Calculated properties

According to r²SCAN + T-matrix and Boltzmann transport, Ir on C's site in 4H-SiC in P63mc (4H polytype, quasi-cubic (k) C site, charge +1, no free-carrier scattering, 1e20 defects/cm³, averaged over directions) (remark: this method missed its lab check on dopants that give free carriers; the defect's scattering is probably a little low) has a relative decrease in lattice thermal conductivity κL at 300 K of 69 % and an added lattice thermal resistivity Δ(1/κL) at 300 K of 5.1 m K/kW.